Calculated properties

LAK ΔSCF on r2SCAN geometries run on InGaZnO4 in a low-density amorphous state at 5.24 g/cm³, O atom (of a hydroxyl; neighbours Ga at 2.02 Å (which has 5 O), In at 2.18 Å (5 O); H at 1.002 Å; 1.0 Å from the defect) at interstitial H (charge -1; as a hydroxyl; nearest metals Ga at 2.5 Å, In at 2.6 Å, In at 2.9 Å, Ga at 2.9 Å and In at 3.0 Å) (remark: a learned potential made the glass; metals trap two of the electrons, and in HSE06 such forms are almost never as stable as charge +1; includes a lasting rearrangement of the glass; without the cell's charged background, about 0.2 eV higher per unit of positive charge) finished: E_B(O 1s) − ⟨E_B(O 1s, defect-free film)⟩ = 0.82 eV